Calculated properties

r²SCAN predicts that Fe2Pd3Pt2 (space group Cmmm) has a calculated E_gap of 0.0 eV. r²SCAN gives NaPb2IrO6 (space group R3) a calculated E_gap of 0.0 eV. HSE gives Sr3Au2P4 (space group C2/m) a calculated E_gap of 0.0 eV. HSE gives CaLaAgGe (space group F-43m) a calculated E_gap of 0.0 eV. r²SCAN predicts that IrPd4In5 (space group P4/mmm) has a calculated E_gap of 0.0 eV. HSE predicts that Ba6AgSb2I3 (space group C2/m) has a calculated E_gap of 0.0 eV. r²SCAN gives Nb5Ir7 (space group Pmm2) a calculated E_gap of 0.0 eV. HSE gives Ba3Y2O6 (space group I4/mmm) a calculated E_gap of 4.0 eV.